| compound | case | theory | remark | only stable charge state within the gap of amorphous InGaZnO4 [e] |
|---|---|---|---|---|
| Sn on Ga's site with added F near the interface of amorphous Al2O3 on amorphous InGaZnO4 | 2.5 Å into the amorphous InGaZnO4 from interface 1 | HISS | one site in one model; shallow levels aren't counted; includes a wider rearrangement of the stack | 0.00 |
| O vacancy with added H and OH near the interface of amorphous SiO2 on amorphous InGaZnO4 (model 2) | 1.7 Å from interface 1 on the amorphous SiO2 side | HSE06 | one site in one model; shallow levels aren't counted; a lower structure may be missing | 0.00 |